Hg at the Σ7 (321)[-111] symmetric tilt grain boundary in fcc Al (one solute atom per 1.19 nm²) was studied in r2SCAN meta-GGA (remark: only its sign was checked against measurements), where its Rice-Wang change in the work of separation per solute atom (negative if embrittling) (solute at its most stable site on either fracture surface) equals -0.59 eV and its change in the work of separation per area (solute at its most stable site on either fracture surface) equals -0.08 J/m².
Within r2SCAN-D4//ωB97X-D3(BJ), the gas-phase ion-pair formation e⁻ + In(MeCp)Me → InMe⁺ + MeCp⁻ + e⁻ (remark: not checked against measurements) is found to have a thermochemical threshold energy at 0 K of 6.93 eV.
ZrO₂:Ge (Pca2₁, Ge on 6.25% of cation sites) ((001) layer, +1% biaxial strain, one quasi-random Zr₃₀Ge₂O₆₄ structure, lowest polarization-inversion path found with no constraint on the path, 32 formula units) was studied in HSE06 on r2SCAN+rVV10 geometries (remark: not checked against measurements), where its switching barrier equals 4.6 meV per formula unit.
Within r2SCAN + Boltzmann transport with a constant mean free path, SrIrIn₂ (space group Cmcm, No. 63) (DFT-r2SCAN optimised structure, a0 < c0 < b0) (remark: not checked against measurements) is found to have a transverse orbital magnetoresistance Δρ/ρ (averaged over three axes, with field times mean free path at 100 T nm) of 2.3 %, a transverse orbital magnetoresistance Δρ/ρ (averaged over three axes, with field times mean free path at 1000 T nm) of 53 %, a longitudinal orbital magnetoresistance Δρ/ρ (averaged over three axes, with field times mean free path at 100 T nm) of 0.81 % and a longitudinal orbital magnetoresistance Δρ/ρ (averaged over three axes, with field times mean free path at 1000 T nm) of 16 %.
the surface step CH₂C(O)CHC(CH)O* + O* → CH₂C(O)CHC(C)O* + OH* on the (0001) face of cobalt was studied in harmonic transition-state theory on rev-vdW-DF2 (remark: this method missed its lab check on barriers), where its log10 of the forward rate constant in s⁻¹ (200 °C, per site at unit coverages) equals -1.2, its log10 of the forward rate constant in s⁻¹ (300 °C, per site at unit coverages) equals 1.3, its log10 of the forward rate constant in s⁻¹ (400 °C, per site at unit coverages) equals 3.1 and its log10 of the backward rate constant in s⁻¹ (300 °C, per site at unit coverages) equals 4.5.
Within DFT (PBEsol), Hf₀.₅Zr₀.₅O₂:Gd (Pca2₁, 6.25% cation-site substitution, 1.56% of O sites vacant for charge balance) (film orientation (001), biaxial strain -3%, alloy model: one Hf₁₅Zr₁₅Gd₂O₆₃ SQS, domain state: single, tensor axes: 1 = long axis, 3 = P direction from the fluorite reference) (remark: not checked against measurements) is found to have a piezoelectric constant e31 of -0.36 C/m², a piezoelectric constant e32 of -1.86 C/m², a piezoelectric constant e15 of 0.09 C/m² and a piezoelectric constant e24 of 0.91 C/m².
Within rev-vdW-DF2//r2SCAN+rVV10, the etch step (*O)Si(CH3)3 + HBr(g) → (*O)SiBr(CH3)2 + CH4(g) (HBr replacing CH3) on α-cristobalite SiO2(101) with 2.4 OSiMe3 and 2.4 OH per nm² (1.63 nm² cell) (remark: not checked against measurements) is found to have an adsorption energy before reaction (negative if bound) of -0.28 eV, a reaction energy (from the separated reactants to the separated products) of -1.05 eV, a reaction energy (from the separated reactants to the separated products, at the best site found) of -1.19 eV, a reaction energy (from the separated reactants to the adsorbed products, before desorption) of -1.22 eV and a desorption energy of the gaseous product of 0.17 eV.
Within ωB97M-V//PBE0-D3(BJ), the gas-phase reaction SiH3Et → SiH2 + C2H6 is found to have a reaction enthalpy at 298 K of 216.8 kJ/mol, a Gibbs energy of reaction at 298 K and 1 bar of 176 kJ/mol, a Gibbs energy of reaction at 500 K and 1 bar of 148 kJ/mol and a Gibbs energy of reaction at 700 K and 1 bar of 121 kJ/mol.
polar orthorhombic (Pca21) ZrO2 with Y on 6.25% of the cation sites and compensating vacancies on 1.56% of the O sites ((001) film at -1% biaxial strain, one quasi-random Zr30Y2O63 cell) was studied in DFT-LDA (remark: not checked against measurements), where its mean static permittivity (at fixed strain) equals 24.5, its static permittivity normal to the film (at fixed strain) equals 28.0, its mean optical permittivity equals 5.40, its static permittivity along the long axis a (at fixed strain) equals 20.4, its static permittivity along b (at fixed strain) equals 25.2 and its static permittivity along the polar axis c (at fixed strain) equals 28.0.
the aqueous cleavage of the Si-Cl bond of Si(OH)3-Cl by water (helped by HF) (3 further explicit waters, etchant at 1 mol/L, direct path with no adduct) was studied in DLPNO-CCSD(T)/CBS//B3LYP-D4 plus ωB97M-V/SMD solvation (remark: this method missed its lab check), where its Gibbs energy of the reactant complex relative to the separated reactants (25 °C) equals 30.6 kJ/mol, its Gibbs energy of the transition state relative to the separated reactants (Si-O forms, Si-Cl breaks and 2 H transfers, 25 °C) equals 58.1 kJ/mol and its Gibbs energy of the product complex relative to the separated reactants (25 °C) equals -0.1 kJ/mol.
Within RPBE ΔSCF on r2SCAN+rVV10 geometries, a Si atom (in C3H9Si; bonded to 3 C, and to Pd of the surface) of the adsorbed product of the step SiMe3(NMe2) → SiMe3* + NMe2* on clean Pd(111) surface (adsorbate coverage of 0.95 per nm²) (remark: not checked against measurements; the product may have lower forms) is found to have a core-level Si 2p3/2 binding-energy shift (relative to Si bonded to N and 3 C in gaseous SiMe3(NMe2), after adding the adsorbate-free surface's work function) of -1.42 eV.
P42/nmc-phase HfO₂ whose cation sites are 3.12% Mg and whose O sites are 1.56% vacant, the vacancies compensating the dopant (-2% biaxial strain relative to the polar phase's (001) plane, lowest-energy orientation for this phase, one Hf₃₁MgO₆₃ SQS cell) was studied in r2SCAN+rVV10 (remark: not checked against measurements; the cell is held, and may deform if free), where its mean optical permittivity equals 4.69.
Within HSE06 on r2SCAN geometries, an O atom (bonded to 3 Zn; to 4 Zn without the defect; 2.69 Å from the defect) at interstitial H (charge +1; as a hydroxyl; nearest metals Zn at 2.3 Å, In at 2.6 Å, Ga at 2.6 Å, Zn at 2.7 Å and In at 3.0 Å) in InGaZnO₄ quenched into the amorphous state at 270 K ps⁻¹ (remark: such values missed their lab check; a learned potential made the glass) is found to have a quadrupole coupling C_Q of ¹⁷O of 6.46 MHz.
An isolated 0.72 nm thick (100) slab of NiAl (space group Pm3̄m, No. 221) (5-layer slab, Al-terminated on both sides) was studied in PBEsol on rescaled r2SCAN geometries (remark: not checked against measurements), where its excess energy over the bulk crystal (0 K, surplus atoms referred to Al metal) equals 0.312 eV/atom and its excess energy per nominal surface area (0 K, surplus atoms referred to Al metal) equals 1.53 J/m².
The reaction HfCp2Cl2 → Hf(C5H5)2Cl* + Cl* (HfCp2Cl2 = dichlorobis(cyclopentadienyl)hafnium) on clean TiSi₂(001) with the C54 structure (supercell area 1.57 nm², p_gas = 10 Pa) was studied in transition-state theory on r2SCAN+rVV10 (remark: this method missed its lab check on sticking probabilities; the adsorbed molecule has a nearly broken bond; the slab has a lower form; with estimated vibrations), where its log10 of the prefactor of the reaction from the adsorbed state in s⁻¹ (250 °C) equals 12.5 and its log10 of the rate constant of the reaction from the adsorbed state in s⁻¹ (250 °C) equals 7.0.
Within r2SCAN-D4/SMD//B3LYP-D4 with 12 explicit outer waters, [CdCl(H₂O)₅]⁺ + Cl⁻ ⇌ [CdCl₂(H₂O)₄] + H₂O in water (remark: the same calculation in ωB97M-V/SMD missed its lab check; the method's mean absolute error on like measurements is 1.9 log units) is found to have a log10 of the binding constant at 25 °C of -2.6.
The reaction Si-O + H2 → Si-H + H-O of one molecule with one Si-O bond in Si₂N₂O (amorphous) (single typical site: bond length 1.6 Å, Si under attack with 3 O and 1 N neighbors, departing O with 2 Si neighbors and a bond angle of 145°) was studied in r2SCAN+rVV10 (remark: this method missed its lab check on reaction energies; a learned potential made the glass; the attacked bond doesn't fully break), where its free energy of reaction (each gas at 1 bar, 25 °C) equals 2.81 eV, its free energy of reaction (each gas at 1 bar, 400 °C) equals 3.30 eV and its free energy of reaction (each gas at 1 bar, 900 °C) equals 3.97 eV.
an interstitial O2 molecule in amorphous In-Ga-Zn oxide (In:Ga:Zn = 4:1:1) (charge -2, as a peroxide ion, with O bonded to Zn at 2.10 Å, In at 2.38 Å, In at 2.46 Å, and O bonded to In at 2.14 Å, In at 2.19 Å, In at 2.54 Å) was studied in r2SCAN meta-GGA (remark: a learned potential made the glass), where its O-O bond length equals 1.490 Å, its highest harmonic wavenumber of the defect's atoms, with the host held equals 864 cm-1 and its mean Bader charge of that O equals -0.73 e.
An added F atom (bonded to 1 Si at 1.60 Å; 2.0 Å into the amorphous SiO2 from the interface) at a regular Si-Si bond with added F (charge -1; 0.4 Å into the Si from the interface) in a stack of structural model 3 of SiO₂ on (001)-oriented Si was studied in r2SCAN ΔSCF on HSE06 geometries (remark: atoms' shifts narrowly missed their lab check; one small model of the interface; the passivant doesn't stay bonded at the defect; the named bond stays whole, and another breaks), where its core-level F 1s binding energy (from the valence band maximum of Si, calibrated to one measured line) equals 685.58 eV.
the aqueous cleavage of the Si-C bond of SiF-CH2 at a corner of the cage Si4(CH2)6, whose other corners bear H (a cluster model of SiC) by OH⁻ (3 further explicit waters, etchant at 1 mol/L, associative path) was studied in ωB97M-V/SMD//B3LYP-D4 (remark: this method missed its lab check), where its gas-phase electronic part of the Gibbs energy barrier at 25 °C equals -36.8 kJ/mol, its continuum solvation part of the Gibbs energy barrier at 25 °C equals 95.3 kJ/mol, its zero-point part of the Gibbs energy barrier at 25 °C equals 6.5 kJ/mol, its thermal enthalpy part of the Gibbs energy barrier at 25 °C equals 0.1 kJ/mol and its entropic (-TΔS) part of the Gibbs energy barrier at 25 °C equals 53.1 kJ/mol.
Within r2SCAN meta-GGA, wurtzite GaN alloyed with Mg and Zr at 16.7% and 16.7% of the cation sites, respectively ((0001)-oriented film at +2% biaxial strain, single Ga₃₂Mg₈Zr₈N₄₈ special quasirandom structure, monodomain) (remark: not checked against measurements) is found to have a piezoelectric constant e33 of 2.31 C/m², a piezoelectric constant e31 of -0.32 C/m², a piezoelectric constant e15 of -0.15 C/m² and a piezoelectric constant e31,f of a clamped film of -1.46 C/m².
A C atom (bonded to 3 H and C; one of 4 alike) of intact adsorbed Hf(NEtMe)4 on bare Ru(0001) (coverage 0.63 per nm²) was studied in r2SCAN ΔSCF on r2SCAN+rVV10 geometries (remark: its lab check passed, but had no case like this), where its core-level C 1s binding energy (from the Fermi level, calibrated to one measured line) equals 284.73 eV.
the reaction NH2NH* → NH2N* + H* on Rh(111) was studied in harmonic transition-state theory on optB88-vdW//rev-vdW-DF2 (remark: the same calculation in rev-vdW-DF2 missed its lab check on barriers), where its log10 of the forward rate constant in s⁻¹ (200 °C) equals 1.5, its log10 of the forward rate constant in s⁻¹ (300 °C) equals 3.6, its log10 of the forward rate constant in s⁻¹ (400 °C) equals 5.1 and its log10 of the backward rate constant in s⁻¹ (300 °C, per site at unit coverages) equals 1.1.
AlHMe2 adsorbed on hydroxylated α-Al2O3(0001), with 15.3 bridging OH per nm² (associative (non-dissociative) adsorption at 0.73 nm⁻²) was studied in RPBE-D3//r2SCAN+rVV10 (remark: not checked against measurements; counts from the monomer, though the vapour can be largely dimers), where its adsorption energy (negative if bound) equals -1.66 eV.